{"compound": "MnFeS₂", "space_group": "P4̄m2", "method": "PBEsol+DMFT", "largest screened d-shell local moment in the paramagnetic phase [μ_B]": 2.680, "instantaneous d-shell moment (maximum over sites) [μ_B]": 3.156}
{"compound": "CrN", "space_group": "I4/m", "method": "PBEsol+DMFT", "largest screened d-shell local moment in the paramagnetic phase [μ_B]": 0.341, "instantaneous d-shell moment (maximum over sites) [μ_B]": 1.926, "quasiparticle mass enhancement": 1.402}
{"compound": "VCo", "space_group": "Pm3̄m", "method": "PBEsol+DMFT", "largest screened d-shell local moment in the paramagnetic phase [μ_B]": 0.755, "instantaneous d-shell moment (maximum over sites) [μ_B]": 1.962, "quasiparticle mass enhancement": 2.095}
{"compound": "LiFePb2O6", "system": "(010) film, about 8 Å thick (on the ordered crystal's own axes), with Zr for the outermost Pb", "method": "PBEsol+DMFT", "largest screened d-shell local moment in the paramagnetic phase [μ_B]": 3.695, "instantaneous d-shell moment (maximum over sites) [μ_B]": 3.849}
{"compound": "Fe6Al2B", "space_group": "P-62m", "method": "PBEsol+DMFT", "largest screened d-shell local moment in the paramagnetic phase [μ_B]": 1.736, "instantaneous d-shell moment (maximum over sites) [μ_B]": 2.271}
{"compound": "La₂RhIn₈", "space_group": "P4/mmm", "system": "substitutional silver impurity at the indium site (Ag_{In}) (site 2 of 3), x_Ag = 6.25%", "method": "PBEsol+DMFT", "largest screened d-shell local moment in the paramagnetic phase [μ_B]": 0.045, "instantaneous d-shell moment (maximum over sites) [μ_B]": 1.138}
{"compound": "Nb₂CrPt₉", "space_group": "P4/mmm", "system": "neutral chromium-on-platinum antisite (Cr_{Pt}) (site 2 of 4), supercell of 24 atoms", "method": "PBEsol+DMFT", "largest screened d-shell local moment in the paramagnetic phase [μ_B]": 4.270, "instantaneous d-shell moment (maximum over sites) [μ_B]": 4.364}
{"compound": "WPt2Ni", "space_group": "I4/mmm", "method": "PBEsol+DMFT", "largest screened d-shell local moment in the paramagnetic phase [μ_B]": 0.052, "instantaneous d-shell moment (maximum over sites) [μ_B]": 1.025, "quasiparticle mass enhancement": 1.099}
{"compound": "Ca₂PdH₄", "space_group": "I4/mmm", "system": "substitutional rhodium impurity at the palladium site (Rh_{Pd}), 1 out of 5", "method": "PBEsol+DMFT", "largest screened d-shell local moment in the paramagnetic phase [μ_B]": 0.366, "instantaneous d-shell moment (maximum over sites) [μ_B]": 1.033}
{"compound": "SrAgO₂", "space_group": "P4/mmm", "system": "substitutional manganese impurity at the silver site (Mn_{Ag}), 1 out of 8", "method": "PBEsol+DMFT", "largest screened d-shell local moment in the paramagnetic phase [μ_B]": 3.947, "instantaneous d-shell moment (maximum over sites) [μ_B]": 4.046}
{"compound": "TiFePt₂", "system": "(100)-cut slab, ~8 Å thick ({110} of the parent tetragonal lattice), outermost Fe replaced by Mn", "method": "PBEsol+DMFT", "largest screened d-shell local moment in the paramagnetic phase [μ_B]": 4.004, "instantaneous d-shell moment (maximum over sites) [μ_B]": 4.079}
{"compound": "ScMnPt₂", "space_group": "I4/mmm", "method": "PBEsol+DMFT", "largest screened d-shell local moment in the paramagnetic phase [μ_B]": 3.878, "instantaneous d-shell moment (maximum over sites) [μ_B]": 3.975}
{"compound": "V3W3N4", "space_group": "P4mm", "method": "PBEsol+DMFT", "largest screened d-shell local moment in the paramagnetic phase [μ_B]": 0.192, "instantaneous d-shell moment (maximum over sites) [μ_B]": 1.746}
{"compound": "MnFe₄", "space_group": "P1̄", "method": "PBEsol+DMFT", "largest screened d-shell local moment in the paramagnetic phase [μ_B]": 1.684, "instantaneous d-shell moment (maximum over sites) [μ_B]": 2.549}
{"compound": "V₂TaMoS₈", "space_group": "Pmm2", "system": "substitutional iodine impurity at the sulfur site (I_{S}) (site 4 of 4), 1 out of 16", "method": "PBEsol+DMFT", "largest screened d-shell local moment in the paramagnetic phase [μ_B]": 0.478, "instantaneous d-shell moment (maximum over sites) [μ_B]": 1.854}
{"compound": "Co₂Pt", "space_group": "I4₁/amd", "system": "(001) surface plane, film thickness 5.5 Å", "method": "PBEsol+DMFT", "largest screened d-shell local moment in the paramagnetic phase [μ_B]": 1.627, "instantaneous d-shell moment (maximum over sites) [μ_B]": 1.905}
{"compound": "CoGa₂Al₆", "space_group": "Immm", "method": "PBEsol+DMFT", "largest screened d-shell local moment in the paramagnetic phase [μ_B]": 0.047, "instantaneous d-shell moment (maximum over sites) [μ_B]": 1.292, "quasiparticle mass enhancement": 1.050}
{"compound": "K₂Li₂RhO₄", "space_group": "C2/m", "method": "PBEsol+DMFT", "largest screened d-shell local moment in the paramagnetic phase [μ_B]": 0.759, "instantaneous d-shell moment (maximum over sites) [μ_B]": 1.414}
{"compound": "Mn₃Pt", "space_group": "Pm3̄m", "system": "(111) surface plane, film thickness 8.3 Å", "method": "PBEsol+DMFT", "largest screened d-shell local moment in the paramagnetic phase [μ_B]": 2.533, "instantaneous d-shell moment (maximum over sites) [μ_B]": 3.063}
{"compound": "TiTe", "space_group": "Pnma", "method": "PBEsol+DMFT", "largest screened d-shell local moment in the paramagnetic phase [μ_B]": 0.305, "instantaneous d-shell moment (maximum over sites) [μ_B]": 1.713}
{"compound": "4Hb-TaSe₂", "system": "substitutional copper impurity at the tantalum site (Cu_{Ta}) (site 2 of 2), 1 out of 12", "method": "PBEsol+DMFT", "largest screened d-shell local moment in the paramagnetic phase [μ_B]": 0.011, "instantaneous d-shell moment (maximum over sites) [μ_B]": 0.323}
{"compound": "GdCo₄B", "space_group": "P6/mmm", "system": "neutral cobalt vacancy (V_{Co}) (6-fold site), supercell of 36 atoms", "method": "PBEsol+DMFT", "largest screened d-shell local moment in the paramagnetic phase [μ_B]": 0.980, "instantaneous d-shell moment (maximum over sites) [μ_B]": 1.644}
{"compound": "TiPd2Zn3", "space_group": "P4mm", "system": "(110) surface, 9.0 Å film", "method": "PBEsol+DMFT", "largest screened d-shell local moment in the paramagnetic phase [μ_B]": 0.903, "instantaneous d-shell moment (maximum over sites) [μ_B]": 1.887, "quasiparticle mass enhancement": 1.454}
{"compound": "BaNi₄O₈", "space_group": "R3̄m", "method": "PBEsol+DMFT", "largest screened d-shell local moment in the paramagnetic phase [μ_B]": 1.729, "instantaneous d-shell moment (maximum over sites) [μ_B]": 1.809}
{"compound": "Co8N", "space_group": "Fm-3m", "system": "P substituting for N, 1 in 4", "method": "PBEsol+DMFT", "largest screened d-shell local moment in the paramagnetic phase [μ_B]": 1.372, "instantaneous d-shell moment (maximum over sites) [μ_B]": 1.810}
{"compound": "Ta₅Mo", "space_group": "P4/mmm", "method": "PBEsol+DMFT", "largest screened d-shell local moment in the paramagnetic phase [μ_B]": 0.124, "instantaneous d-shell moment (maximum over sites) [μ_B]": 1.721, "quasiparticle mass enhancement": 1.020}
{"compound": "Ti₃VC₂N₂", "space_group": "P4/mmm", "method": "PBEsol+DMFT", "largest screened d-shell local moment in the paramagnetic phase [μ_B]": 0.300, "instantaneous d-shell moment (maximum over sites) [μ_B]": 1.752}
{"compound": "IrNi₄", "system": "(100)-cut slab, ~8 Å slab cut parallel to the {310} planes of the cubic parent structure", "method": "PBEsol+DMFT", "largest screened d-shell local moment in the paramagnetic phase [μ_B]": 0.612, "instantaneous d-shell moment (maximum over sites) [μ_B]": 1.060, "quasiparticle mass enhancement": 1.878}
{"compound": "LiMnSb", "space_group": "P4/nmm", "system": "neutral antimony vacancy (V_{Sb}), supercell of 24 atoms", "method": "PBEsol+DMFT", "largest screened d-shell local moment in the paramagnetic phase [μ_B]": 4.755, "instantaneous d-shell moment (maximum over sites) [μ_B]": 4.782}
{"compound": "LiNi₂P₂", "space_group": "I4/mmm", "system": "neutral phosphorus vacancy (V_{P}), supercell of 25 atoms", "method": "PBEsol+DMFT", "largest screened d-shell local moment in the paramagnetic phase [μ_B]": 0.074, "instantaneous d-shell moment (maximum over sites) [μ_B]": 1.001}
{"compound": "Sr₂Cu₃O₅", "space_group": "Cmmm", "system": "substitutional carbon impurity at the oxygen site (C_{O}) (site 1 of 3), x_C = 20%", "method": "PBEsol+DMFT", "largest screened d-shell local moment in the paramagnetic phase [μ_B]": 0.252, "instantaneous d-shell moment (maximum over sites) [μ_B]": 0.855}
{"compound": "TaNiGa", "space_group": "P6̄m2", "system": "(112̄0) surface plane, film thickness 8.2 Å", "method": "PBEsol+DMFT", "largest screened d-shell local moment in the paramagnetic phase [μ_B]": 0.111, "instantaneous d-shell moment (maximum over sites) [μ_B]": 1.044, "quasiparticle mass enhancement": 1.164}